Calculated properties

1. interstitial F in a TaN(001)/a-SiO₂/TaN(001) stack with an excess of 4.0 O per nm², 1.7 Å from the electrode's outer plane at interface 1, 8.0×10¹³ per cm²: DFT-PBEsol (remark: one site in one model; only its sign was checked against measurements) shift of the electron barrier (positive if the effective work function rises) 0.23 eV
2. substitutional Al at the Ti site in an amorphous ZrO₂ stack between TiN(001) electrodes with 5.2 extra O/nm², in the electrode's outer plane at interface 1, at a site bonded to 5 N + 1 O, 8.6×10¹³ per cm²: LAK (remark: one site in one model; another form of the defect shifts it differently; only its sign was checked against measurements) shift of the electron barrier (positive if the effective work function rises) 0.04 eV